Simulation summary

MgCd2Se3 (Cmc21) by PBEsol (remark: doubtful) -> average high-frequency dielectric constant 6.336, long-wavelength index of refraction (isotropic average) 2.517
ScAgAu (I4mm) by AM05 -> volume 18 Å³ per atom